DFT results

DFT-r2SCAN predicts that an O atom (bonded to 2 Ga and 1 Zn; 3.22 Å from the defect) at an O vacancy (charge 0; the missing O was bonded to 1 Ga and 2 Zn; nearest metals Zn at 1.4 Å, Zn at 1.6 Å, Ga at 1.6 Å, Zn at 3.5 Å and Ga at 3.6 Å) in low-density amorphous InGaZnO4 (5.24 g/cm³) (remark: such values missed their lab check; a learned potential made the glass) has a quadrupole coupling C_Q of ¹⁷O of 3.61 MHz and a field-gradient asymmetry η of 0.38.